Simulation summary

Within bond-order (force field), ordered CdSe₀.₅Te₀.₅ in P3m1, trigonal is found to have an atomic volume of 30.7 Å3/atom.